{"formula": "gas-phase ion-pair formation e⁻ + GeMeI → GeMe⁺ + I⁻ + e⁻", "xc": "r²SCAN-D4//ωB97X-D3(BJ)", "remark": "not checked against measurements", "thermochemical threshold at 0 K [eV]": 7.06}
{"formula": "fragmentation of a free Si(SiCl₃) molecule into Si⁺ + SiCl₃⁻ by inelastic electron scattering", "xc": "PBE0-D3(BJ)//ωB97X-D3(BJ)", "remark": "not checked against measurements", "thermochemical threshold at 0 K [eV]": 8.20}
{"formula": "negative-ion formation pathway Sb(CF₃) + e⁻ → CF₃⁻ + Sb in the gas phase", "xc": "CCSD(T)//ωB97X-D3(BJ)", "remark": "not checked against measurements", "thermochemical threshold at 0 K [eV]": 0.20}
{"formula": "dissociative (e,2e) reaction of gas-phase AuF₃ leading to neutral AuF₂ and the F⁺ ion", "xc": "PBE0-D3(BJ)//ωB97X-D3(BJ)", "remark": "not checked against measurements", "thermochemical threshold at 0 K [eV]": 19.12}
{"formula": "the gas-phase dissociative electron attachment e⁻ + RuO2(OH) → RuO(OH) + O⁻", "xc": "CCSD(T)//ωB97X-D3(BJ)", "remark": "not checked against measurements; some of this molecule's thresholds have a large triples correction; a ground state's spin is unsure", "thermochemical threshold at 0 K [eV]": 3.47}
{"formula": "gas-phase dissociative electron attachment e⁻ + Hf(NMe2)4 → Hf(NMe2)3 + NMe2⁻", "xc": "PBE0-D3(BJ)//ωB97X-D3(BJ)", "remark": "not checked against measurements", "thermochemical threshold at 0 K [eV]": 3.55}
{"formula": "dissociative electron ionisation of isolated InF₂(OH) (products: InF₂, OH⁺, 2 e⁻)", "xc": "PBE0-D3(BJ)//ωB97X-D3(BJ)", "remark": "not checked against measurements", "thermochemical threshold at 0 K [eV]": 16.19}
{"formula": "the gas-phase dissociative ionization e⁻ + TaCl4(NH2) → TaCl4 + NH2⁺ + 2 e⁻", "xc": "B2GP-PLYP-D3(BJ)//ωB97X-D3(BJ)", "remark": "not checked against measurements", "thermochemical threshold at 0 K [eV]": 14.81}
{"formula": "the gas-phase dissociative ionization e⁻ + TeOCl → TeCl⁺ + O + 2 e⁻", "xc": "ωB97M-V//ωB97X-D3(BJ)", "remark": "not checked against measurements", "thermochemical threshold at 0 K [eV]": 12.35}
{"formula": "HfF₂(NH₃) + F⁻ channel of DEA to gaseous HfF₃(NH₃)", "xc": "CCSD(T)//ωB97X-D3(BJ)", "remark": "not checked against measurements; the spin-orbit correction may lower a closed shell slightly too much", "thermochemical threshold at 0 K [eV]": 3.24}
{"formula": "electron-induced dipolar dissociation (DD) of an isolated Cu(NH₃) molecule into [NH₃]⁺ and Cu⁻", "xc": "CCSD(T)//ωB97X-D3(BJ)", "remark": "not checked against measurements", "thermochemical threshold at 0 K [eV]": 9.48}
{"formula": "the gas-phase dissociative ionization e⁻ + LaOF → LaF⁺ + O + 2 e⁻", "xc": "r²SCAN-D4//ωB97X-D3(BJ)", "remark": "not checked against measurements", "thermochemical threshold at 0 K [eV]": 12.93}